First-principles data

We ran transition-state theory on HSE06-D3(BJ)//r²SCAN+rVV10 with a ωB97M-V cluster correction on the etch step (*Si)3SiCl + Cl2(g) → (*Si)2SiCl2 + *SiCl (Cl2 breaking the Si-Si back bond) on Si(111) covered by 1 ML H (one per top Si atom) (1.15 nm² slab cell) (remark: r2SCAN+rVV10 missed its lab check on barriers; a lower path may exist) and found that its lg(r/s⁻¹) per free surface site at 25 °C, starting from the gas at a pressure of 1 Torr is -19.5, its lg(r/s⁻¹) per free surface site at 250 °C, starting from the gas at a pressure of 1 Torr is -10.1, its lg(r/s⁻¹) per free surface site at 600 °C, starting from the gas at a pressure of 1 Torr is -4.9, its log10 of the rate coefficient in s⁻¹ for crossing the activation barrier from the adsorbed state, 25 °C is -13.1 and its log10 of the rate coefficient in s⁻¹ for crossing the activation barrier from the adsorbed state, 250 °C is -2.3.
When the etch step (*O)2SiF2 + HCl(g) → (*O)SiClF2 + *OH (HCl breaking the Si-O back bond; once the site has reacted with 1 HF) on α-cristobalite SiO2(101) with 4.9 F per nm² (1.63 nm² cell) is calculated with transition-state theory on HSE06-D3(BJ)//r²SCAN+rVV10 with a ωB97M-V cluster correction (remark: r2SCAN+rVV10 missed its lab check on barriers), the log10 of the rate of passage through the TS in s⁻¹ per free site from the gas-phase reactant at 1 Torr and 25 °C is -21.0, the log10 of the rate of passage through the TS in s⁻¹ per free site from the gas-phase reactant at 1 Torr and 250 °C is -11.0, the log10 of the rate of passage through the TS in s⁻¹ per free site from the gas-phase reactant at 1 Torr and 600 °C is -5.6, the log₁₀[k(25 °C)/s⁻¹] for reaction from the adsorbed complex is -15.1 and the log₁₀[k(250 °C)/s⁻¹] for reaction from the adsorbed complex is -4.1.